Computed values

A loss peak (mostly the Si-H stretch of SiH bonded to two Cl and O) in the infrared difference spectrum (after less before, reacting groups only, field normal to the surface, 20 cm-1 line width) of the step O-SiHCl2* + H2O → O-SiHCl(OH)* + HCl (earlier: SiHCl3 binds at O-H and loses Cl as HCl) on SiO2 (amorphous, surface OH: 4.1 nm⁻²) (1.5 nm² cell) was studied in r2SCAN+rVV10 (remark: such values missed their lab check in r2SCAN+rVV10; one small patch, and a learned potential made the glass; the product may have lower forms), where its ω_harm equals 2335 1/cm.

The band of the bend of SiH bonded to three Si (2 modes per cell) at the reacting site after the step SiH3CH3(g) → SiH2CH3* + H* (at the two atoms of one dimer (bare Si and bare Si)) on clean Si(001)-2×1 (2.4 nm² cell) was studied in rev-vdW-DF2 (remark: the product may have lower forms), where its intensity-weighted mean harmonic frequency equals 593 1/cm.

A nearest-neighbor C_O–Sc_Hf pair in monoclinic HfO2 (P2_1/c, No. 14) (charge +2, at a 3-fold site of O, C1 symmetry, local vibrational mode: the highest of 2, mainly a stretch of O-C) was studied in RPBE at r2SCAN's lattice (remark: its lab check passed, but had no case like this), where its harmonic vibrational wavenumber equals 1063 1/cm.

The band of the rock of CH3 bonded to Si (the highest in wavenumber of 3 such; 2 modes per cell) at the reacting site after the step N-H* + SiMe3Cl → N-SiMe2Cl* + CH4 on β-Si3N4(0001) covered with NH2 (6.0 nm⁻²) and NH (6.0 nm⁻²) (1.5 nm² cell) was studied in r2SCAN+rVV10 (remark: such values missed their lab check in r2SCAN+rVV10; the product may have lower forms), where its intensity-weighted mean harmonic frequency equals 842 1/cm.